First-principles data

TASK gives an interface-adjacent H interstitial in the Al2O3/Al0.25Ga0.75N(0001) heterostructure (N-face (000-1) Al0.25Ga0.75N/amorphous Al2O3 interface 2, 4.6 Å on the a-Al2O3 side, bonded to 1 O in charge state +1, to 1 Al in charge state -1) (remark: one site in one model; its depth differs with its charge; the same calculation in HSE06 missed its lab check) a transition level above valence band of Al0.25Ga0.75N (+1/-1) of 2.62 eV.
detailed balance with unit sticking on optB88-vdW//rev-vdW-DF2 predicts that C2H2/Rh(100) (remark: the same calculation in rev-vdW-DF2 missed its lab check on binding energies) has a log10 of the desorption rate constant in s⁻¹ (200 °C) of -16.8, a log10 of the desorption rate constant in s⁻¹ (300 °C) of -10.9 and a log10 of the desorption rate constant in s⁻¹ (400 °C) of -6.8.